DFT results

monoclinic YFeSi₂ (#12)
functional: r2SCAN+rVV10
volume: 16.1 Å³ per atom

trigonal Pd₂AuIn₃ (#164)
functional: HSE06
density of states within about 0.2 eV of the Fermi level: 0.220 states/eV per atom